crystal, symmetry, case, method, remark, result
KIrS2, R3m, "+3% uniaxial strain along [0001], other dimensions held", GGA-PBEsol, -, frequency of the lowest Γ-point optical mode (negative values denote imaginary frequencies) 93.61 1/cm
monoclinic SbGaSe2Te, No. 8, -, rev-vdW-DF2, doubtful: it includes the strain energy of another functional's geometry, formation energy per atom -0.26 eV atom⁻¹
monoclinic TaMn2S6, No. 12, -, GGA-PBEsol, -, density of states N(E) averaged over approximately EF ± 0.4 eV 0.402 states/eV per atom; spin polarization P close to the Fermi level -56.54 %; maximum site-projected spin moment 2.796 μB
monoclinic Au3Ag2, No. 12, "under biaxial strain of +2.4% in the (001) plane, other dimensions fixed", LDA, -, density of states N(E) averaged over approximately EF ± 0.2 eV 0.265 states/eV per atom
cubic Cs2SrOsO6, No. 225, in the unit cell of Rb2SrOsO6, r²SCAN+D3(BJ), -, calculated minimum direct band gap 1.480 eV
AgPS, Pnma, at 4.5 GPa, HSE, -, calculated minimum direct band gap 1.076 eV
monoclinic Na2AgTiF7, No. 8, -, GGA-PBEsol, -, mass per unit volume 3.829 g/cc; mean nearest-neighbour (NN) spacing 2.032 Å; a 7.517 Å; unit-cell edge length b 7.475 Å; cell length c 5.183 Å; lattice parameter β (conventional cell) 94.49 °
tetragonal Ti2Cd, No. 139, in the unit cell of Ti2Ir, HSE, -, frequency of the lowest Γ-point optical mode (negative values denote imaginary frequencies) 221.0 1/cm